Simulation summary

Compound, Space group, Case, Method, Remark, Result, experimental value
VSn, I4/mmm, "(101) surface, 12.4 Å film", DFT-PBEsol, -, N(E) within ~0.2 eV of EF 0.781 states/eV per atom, -
Hf5BN4, "I4/m, No. 87", "C_N defect, 1-in-12 replacement", DFT-HSE06, -, N(E) within ~0.4 eV of EF 0.192 states/eV per atom, -
(110)-oriented TiMnIrSn surface, "F-43m, No. 216", t_film = 8.7 Å, MGGAC, doubtful, largest on-site spin moment 4.185 μ_B, -
Mg2Fe3P, "R-3m, No. 166", "Vac_Fe^{×} defect, periodic cell with 24 atoms", PBEsol+DMFT, not the ground state, largest lasting magnetic moment of any d shell in the paramagnetic regime 1.431 μ_B; largest instantaneous d-electron local moment 2.115 μ_B, -
(110)-oriented BaVS3 surface, "C2221, No. 20", t_film = 17.2 Å, DFT-PBEsol, -, N(E) within ~0.2 eV of EF 0.618 states/eV per atom; spin polarization ratio near the Fermi energy 71.65 %; largest on-site spin moment 0.637 μ_B, -
Na2MnBr2Cl2, Pmm2, -, SCAN, -, largest on-site spin moment 4.541 μ_B, -
Y6ZnTe3S2, "C2/m, No. 12", "I_Te defect (site 1 of 2), 1-in-9 replacement", r2SCAN+SOC, -, N(E) within ~0.4 eV of EF 0.403 states/eV per atom, -
Hf3Si, -, "(100) film, about 11 Å thick", DFT-HSE06, -, N(E) within ~0.2 eV of EF 0.547 states/eV per atom, -
In2S3, "R-3c, No. 167", -, DD-PBE0, -, computed widest band gap in the vicinity of the Fermi level 1.092 eV; computed electronic gap between occupied and empty levels 1.092 eV, "In2S3 (β, I41/amd): band gap 2.0 eV"
Nb4Te3SeS4, "Pm, No. 6", -, rVV10, -, N(E) within ~0.4 eV of EF 0.801 states/eV per atom; mixing energy relative to NbSeS and NbTeS in the R3m structure -4.567 meV atom⁻¹, -
Hf3CoGe2, "Pnma, No. 62", -, DFT-HSE06, -, computed bandgap energy 0.00 eV, -
vacancy-ordered double perovskite Cs2TeCl6, -, -, DFT-r2SCAN, -, unit cell dimension a 10.54 Å; volumetric mass density 3.433 g/cc; ⟨dNN⟩ 2.815 Å; shortest interatomic distance 2.554 Å, "a = 10.45 Å (J1_1 (K2PtCl6 type)), density 3.5 g/cm³ (K2PtCl6 type, 298 K, pycnometry in CCl4)"
Hf3Ti2S4Se6, "Cm, No. 8", -, rVV10, -, volume per atom 23.3 Å³ per atom, -
Ga2Al2BAs5, "R3m, No. 160", -, PET-OMat-S (machine-learned potential), -, "C44 38.25 GPa; Poisson's ratio from the Hill-averaged bulk and shear moduli 0.248; Vickers hardness (empirical model) 6.393 GPa; longitudinal sound speed in the polycrystalline material 5.344 km/s; speed of sound (shear waves, polycrystal) 3.094 km/s; Debye temperature from elastic constants 366.4 K", -
(110)-oriented Ni5Ga4Al surface, "P4/mmm, No. 123", t_film = 8.2 Å, HSEsol, doubtful, N(E) within ~0.2 eV of EF 0.394 states/eV per atom, -
LaRuFeSi2, I-4m2, "Zr substituting for La, 1 in 5", DFT-r2SCAN, -, N(E) within ~0.4 eV of EF 0.624 states/eV per atom, -
FeCo4Al3, P4/mmm, "(110) surface, 6.0 Å film", DFT-PBEsol, -, ⟨dNN⟩ 2.393 Å; geometric slab thickness excluding atomic radii 4.227 Å; shortest interatomic distance 2.336 Å, -
(11-20)-oriented SrFeO6I surface, "P312, No. 149", t_film = 7.8 Å, HISS, not the ground state; doubtful: it includes the strain energy of another functional's geometry, surface energy γ 1.78 J m⁻², -
Sc6P2Te3S, "P-1, No. 2", "N_P defect, 1-in-6 replacement", DFT-HSE06, -, N(E) within ~0.4 eV of EF 0.316 states/eV per atom, -
(111)-oriented Li2PtH6 surface, "Fm-3m, No. 225", t_film = 3.8 Å, TASK, -, computed bandgap energy 5.08 eV, -
ZrV4W, F-43m, "neutral W vacancy, 24-atom cell", DFT-PBEsol, -, N(E) within ~0.4 eV of EF 1.294 states/eV per atom, -
Ba2SiO2S2, "P21/m, No. 11", -, DFT-PBEsol, without LO-TO splitting, highest optical phonon frequency at Γ 884 cm⁻¹, -
(11-20)-oriented NiAg2Cu4 surface, "R3m, No. 160", t_film = 6.6 Å, r2SCAN+rVV10, -, work function φ 4.33 eV, -
Rb2Cd2OSe2, "C2/m, No. 12", -, DFT-HSE06, -, enthalpy of formation -1.08 eV/atom, -